Calculated properties

formula, space group, functional, volume per atom [Å³ per atom]
Pr2ZnSb4, P-4m2, r2SCAN, 28.2
orthorhombic ZnSiN2, -, HSE06, 10.3
MoSe2, R3m, HSE06+D3, 18.8
Te2Se, P63mc, r2SCAN, 31.9